DFT results

Formula & Space group & System & Functional & Density of states within about 0.2 eV of the Fermi level [states/eV per atom] \\
\hline
Y$_2$RhNiAl & Imm2, No. 44 & (100)-oriented surface, d$_{slab}$ = 6.2 Å & mBEEF & 0.643 \\